## [Zr(C4H2O4)(OH)2(H2O)2] (solvent: water), octahedral, singlet, ligand bound by 2 carboxyl O; ligand, in any protonation state: maleate
B3LYP-D4/C-PCM with 12 explicit outer waters results
average distance from zirconium to the coordinated carboxyl oxygen: 2.135 Å
average zirconium–hydroxide bond distance: 1.990 Å
average zirconium–water bond length: 2.248 Å
number of H-bonds donated to outer-shell waters: 6
number of hydrogen bonds donated to the solute by outer-shell water molecules: 5